We ran LAK on r2SCAN geometries on an O atom (bonded to 2 Ga; 2.85 Å from the defect) at interstitial H (charge -1; as H on metal; nearest metals Ga at 1.5 Å, In at 2.7 Å, Ga at 2.8 Å, Ga at 3.5 Å and Ga at 3.6 Å) in amorphous In-Ga-O with In:Ga = 1:2 (remark: such values missed their lab check; a learned potential made the glass; usually not the lowest form at this charge; includes a lasting rearrangement of the glass; the sign means little, as η is near 1) and found that its quadrupole coupling C_Q of ¹⁷O is 4.61 MHz.